Calculated properties

InAl$_{4}$P$_{2}$As$_{3}$ in Imm2, orthorhombic, tin replacing aluminum (SnAl) (site 1 of 4), 1 in every 12 substituted / mBEEF / calculated largest energy gap near the Fermi level: 1.441 eV / calculated ε(lowest unoccupied) − ε(highest occupied): 0.000 eV
Cs$_{2}$CaI$_{4}$ in I4/mmm, tetragonal / HSE06 hybrid DFT / formation energy per atom: -1.81 eV atom⁻¹
MgZnHfO$_{4}$ in Imma, orthorhombic, neutral magnesium-on-hafnium antisite (MgHf), 28-atom supercell, elemental reference states / DFT (PBEsol) (remark: doubtful) / formation enthalpy: 7.02 eV
In$_{2}$AlAs$_{3}$ in P2$_{1}$, monoclinic, neutral missing arsenic atom (VAs) (next to 1 Al and 3 In), calculated in a cell of 48 atoms / HSE06 hybrid DFT / calculated largest energy gap near the Fermi level: 1.053 eV / calculated ε(lowest unoccupied) − ε(highest occupied): 0.000 eV
SnZnGe2O6 in C2/c, (001) surface, 10.6 Å film / vdW-DF-C09 / IP: 5.87 eV
FeCoPt$_{4}$Ni$_{2}$ in I4/mmm, tetragonal, (100) surface, 5.7 Å thin film / MACE-MPA-0 (machine-learned potential) / surface energy γ: 2.02 J/m^2
Ca2Zn3Al in Cm, (010) surface, 4.5 Å film / HSE06 hybrid DFT (remark: doubtful: it includes the strain energy of another functional's geometry) / surface energy γ: 0.92 J/m^2
LaNbO4 in P21, neutral La vacancy, 24-atom cell, from the pure elements / SCAN+rVV10 (remark: doubtful: it includes the strain energy of another functional's geometry) / formation enthalpy: 14.58 eV
AsTe$_{2}$ in P2$_{1}$, monoclinic / HSE06+D3(BJ) / calculated largest energy gap near the Fermi level: 0.334 eV / calculated ε(lowest unoccupied) − ε(highest occupied): 0.334 eV
Hf$_{3}$Si in Pm-3m, cubic, (111) surface, 12.2 Å thin film / r2SCAN meta-GGA / mean density of states in a window of roughly ±0.2 eV centred on E$_{F}$: 0.940 states/eV per atom
Nb$_{14}$WFe in P4/mmm, tetragonal, neutral missing niobium atom (VNb) (site 2 of 5), 32-atom supercell, elemental reference states / PET-OMat-S (machine-learned potential) / formation enthalpy: 2.32 eV
ZrZn$_{3}$ in P6$_{3}$/mmc, hexagonal, (0001) surface, 8.6 Å thin film / HSE06 hybrid DFT / WF: 3.77 eV
Sr$_{2}$LaF$_{8}$ in Immm, orthorhombic / r2SCAN meta-GGA / formation energy per atom: -3.87 eV atom⁻¹
CaHgSn in P6$_{3}$mc, hexagonal, (10-10) surface, 8.3 Å thin film / r2SCAN meta-GGA / surface energy γ: 0.96 J/m^2
Ti$_{3}$Ge in Cmcm, orthorhombic / PET-MAD-S 1.6 (machine-learned potential) / volume: 16.0 Å³/atom
α-quartz silicon(IV) oxide, iron replacing silicon (FeSi), 1 in every 9 substituted / HSE06 hybrid DFT / substitutional energy: 6.43 eV